DFT results

compound  symmetry  theory  remark  result
monoclinic Li₃AgIn₂Cl₆  C2, No. 5  HSEsol  doubtful: it includes the strain energy of another functional's geometry  enthalpy of mixing ΔH_mix from the Immm end members Li₂InCl₃ and Ag₂InCl₃ 2.973 meV per atom
Pb3Ta2O8  R-3m  PBEsol  -  lowest zone-center optical phonon frequency (negative if imaginary) -49.34 cm-1; mean high-frequency relative permittivity 5.301; direction-averaged n(0) 2.303; birefringence Δn (n_e − n_o) 0.067